At the r2SCAN level, the V_O-La_Hf associate in monoclinic HfO2 (O site with Hf coordination number 3 and average bond distance 2.08 Å, supercell moment 0 μB for charge +1, 1 μB for charge 0) (remark: the host also self-traps holes; such values missed their lab check) shows an emission width at 0 K (hole capture at charge 0) of 0.50 eV.
According to HISS, the point defect Fe_i in α-quartz SiO2 (spin state with total moment 3 μB for defect charge -1 and 2 μB for defect charge -2, metastable form of the defect at charge -1) (remark: such values missed their lab check) has an emission width at 0 K (hole capture at charge -2) of 0.54 eV.
According to DD-r²SCAN, the point defect Ca_Si in 4H-SiC (P6_3mc) (at the k site of Si, total magnetic moment 1 μ_B for q = +1 and 2 μ_B for q = 0) (remark: the spin is unsure; may be a broken-symmetry spin state; such values missed their lab check) has an emission width at 0 K (electron capture at charge +1) of 0.27 eV.
According to HISS, the V_O-V_O associate in monoclinic Ga2O3 (O sites: CN = 3 to Ga, d_avg = 1.91 Å, and CN = 4 to Ga, d_avg = 2.01 Å, M = 1 μB (q = +3), 0 μB (q = +2), metastable at q = +2) (remark: one charge is never the lowest (negative U); the pair isn't bound at some charges; the host also self-traps holes; such values missed their lab check) has an emission width at 0 K (hole capture at charge +2) of 0.47 eV.
At the HISS level, the point defect Rh_i in wurtzite GaN (P6_3mc) (spin magnetic moments of 0 and 1 μB in charge states +3 and +2, respectively) (remark: such values missed their lab check) shows an emission width at 0 K (electron capture at charge +3) of 0.44 eV.
According to DD-r²SCAN, the point defect Ta_i in diamond cubic Si (Fd-3m) (spin magnetic moments of 2 and 1 μB in charge states +1 and 0, respectively) (remark: the spin is unsure; such values missed their lab check) has an emission width at 0 K (electron capture at charge +1) of 0.10 eV and an emission width at 0 K (hole capture at charge 0) of 0.10 eV.
At the HISS level, the point defect Ir_i in beta-Si3N4 (spin state with total moment 1 μB for defect charge -2 and 0 μB for defect charge -3, metastable form of the defect at charge -3) (remark: one charge is never the lowest (negative U); such values missed their lab check) shows an emission width at 0 K (hole capture at charge -3) of 0.56 eV.
According to r2SCAN, Sb on C's site in C (Fd-3m) (net spin 0 μB at charge +1 and 1 μB at charge 0) (remark: one charge would lose its carrier to a band; depends on the cell's size; such values missed their lab check) has an emission width at 0 K (hole capture at charge 0) of 0.17 eV.